Simulation summary

Calculations on wolframite-type magnesium tungstate with r2SCAN yield a G of 67 GPa and an E of 175 GPa.